CNTiZr in R3m, No. 160, Si substituting for C (Si_C), 1 out of 7 by DFT-r2SCAN -> electronic DOS in a window of about ±0.4 eV centered on the Fermi energy 0.305 states/eV per atom